Simulation summary

crystal; symmetry; case; method; e²qQ/h of ²⁷Al [MHz]; spin density integrated over the atom's Voronoi cell [electrons]
wurtzite aluminium nitride; P63mc; Va_Al-O_N complex, charge 0, spin 1, about Cs symmetry, nucleus: Al with 4 N at 1.87 to 1.89 Å, 1.87 Å from the atom with the most spin, mean of 2 alike, the higher in isotropic coupling's size of 2 such; r²SCAN on HSE06 geometries; 2.47; -0.002
alpha-aluminium oxide; R-3c; Va_O-N_O complex, charge +2, spin 1/2, about C1 symmetry, nucleus: Al with 5 O at 1.86 to 1.97 Å and 1 N at 2.00 Å, 2.0 Å from the atom with the most spin; DD-PBE0 on HSE06 geometries; -1.75; 0.006